DFT results

In-Zn-O in the amorphous phase (In:Zn at. ratio 1:2), In atom (with a share of the trapped electrons; neighbours O at 2.08, 2.14 and 2.24 Å; nearest metal Zn at 2.46 Å; 3.08 Å from the defect) at an O vacancy holding one H (charge -1; as H on metal; the missing O was bonded to 3 Zn; nearest metals Zn at 1.7 Å, Zn at 1.7 Å, Zn at 2.8 Å, Zn at 3.1 Å and In at 3.1 Å)
functional: HSE06 ΔSCF on r²SCAN geometries
remark: not checked against measurements; a learned potential made the glass; it may ionize in a larger cell; metals trap two of the electrons, and in HSE06 such forms are almost never as stable as charge +1; includes a lasting rearrangement of the glass; without the cell's charged background, about 0.2 eV higher per unit of positive charge
In 3d core-level shift (CLS) from the mean In binding energy in the pristine film: -0.72 eV

In-Ga-O in the amorphous phase (In:Ga at. ratio 3:1), In atom (with a share of the trapped electrons; neighbours O at 2.08, 2.08 and 2.31 Å; nearest metal In at 2.66 Å; 3.72 Å from the defect) at interstitial H (charge -1; as a hydroxyl; nearest metals In at 2.5 Å, In at 2.5 Å, In at 2.8 Å, In at 3.0 Å and In at 3.3 Å)
functional: r²SCAN ΔSCF
remark: not checked against measurements; a learned potential made the glass; it may ionize in a larger cell; metals trap two of the electrons, and in HSE06 such forms are almost never as stable as charge +1; includes a lasting rearrangement of the glass; without the cell's charged background, about 0.2 eV higher per unit of positive charge
In 3d core-level shift (CLS) from the mean In binding energy in the pristine film: -0.28 eV